Simulation summary

According to PET-MAD-S 1.6 (machine-learned potential), rhombohedral Al$_{3}$BP$_{4}$ [R3m] has a volume of 18.4 Å³ per atom.